First-principles data

Task: estimate the r²SCAN result for the neutral Va(Al) defect (site 3 of 4) in FeAl5 (space group P21/m) (36-atom cell, Fe-rich).
Answer: defect formation energy 1.30 eV

Task: estimate the r2SCAN+rVV10 result for a neutral Ni-on-Hf antisite in Hf3Rh3Ni2B (space group P-62m) (27-atom cell, from the pure elements).
Answer: defect formation energy 2.43 eV

Q: What does HSE06 give for the neutral Va(In) defect (site 2 of 5) in ordered In0.625Ga0.375N (space group Pm) (32-atom cell, from the pure elements)?
A: The defect formation energy is 6.11 eV.

Task: estimate the GGA-PBEsol result for the neutral Va(C) defect in TlCrC2O6 (space group R-3) (30-atom cell, from the pure elements).
Answer: defect formation energy 3.56 eV